DFT results

We ran r²SCAN+rVV10 on InSe₇Ta₁₆(001) (P4mm, #99) and found that its surface formation energy is 0.37 J/m2.